Computed values

| compound | space group | system | expt. | theory | result |
|---|---|---|---|---|---|
| ZrGeO4 | I-4m2 | (100) surface, 3.9 Å film | - | PBEsol | electron affinity 4.65 eV |
| Cd5Se2Te3 | Cm | neutral Se-on-Te antisite (site 2 of 3), 30-atom cell | undoped CdSe0.4Te0.6 (alloy): band gap 1.32 eV (minimum of gap versus composition) | HSE06@PBE | calculated widest gap near the Fermi level 1.216 eV; calculated gap between filled and empty levels 1.216 eV |
| In₃PAs₂ | Imm2, orthorhombic | - | - | SevenNet-0 (machine-learned potential) | formation energy -0.22 eV/atom |
| HfTiSi₂(100) surface | Pmn2₁, orthorhombic | film 3.7 angstroms in thickness | - | MACE-MPA-0 (machine-learned potential) | surface energy 1.82 J/m2 |